DFT results

Pb2ZrSnO6 (space group Pmm2), +1% biaxial strain in the (001) plane
functional: optB88-vdW
theoretical E_gap: 2.2 eV

Mg2CdSnO4 (space group Pm), at 4 GPa
functional: HSE06@PBE
remark: doubtful: the cells may differ in a second way, such as a distortion that only some of them made, so their differences needn't come from the stated change
theoretical E_gap: 1.7 eV